r²SCAN+rVV10 run on C14H10O2 (P-1) finished: C44 = 10.2 GPa, C55 = 5.9 GPa, C66 = 2.4 GPa, C14 = 2.5 GPa, C15 = -2.6 GPa, C16 = -0.6 GPa